According to HSE06, a (110)-oriented K2Pt surface (space group Fm-3m, cubic) (10.6 Å film) has an ionization energy of 3.76 eV.

According to HSEsol, a film, in (11-20) orientation, of FrLuSe2 (about 8 Å thick (on the ordered crystal's own axes), with Tl for the outermost Fr) has an ionization energy of 5.53 eV.

At the r2SCAN+rVV10 level, a sheet of ScSbSe2Te (space group Cm) (2 layers) (remark: doubtful) shows an ionization energy of 4.80 eV.

At the optB88-vdW level, a (001)-oriented lithium oxide surface (space group P4_2/mnm, tetragonal) (4.6 Å film) shows an ionization energy of 5.06 eV.

According to mBEEF, a (110)-oriented YLuS3 surface (space group Cmcm, orthorhombic) (3.6 Å film) has an ionization energy of 5.83 eV.

According to HSE06, the (010) surface of BaMnF4 (space group Cmc21) (22.6 Å film) (remark: not the ground state) has an ionization energy of 5.62 eV.

At the rVV10 level, a (11-20)-oriented MgYCuP2 surface (space group P3m1, trigonal) (16.0 Å film) shows an ionization energy of 4.09 eV.

According to r2SCAN, a 2D form of SrO4Cl2 has an ionization energy of 5.00 eV.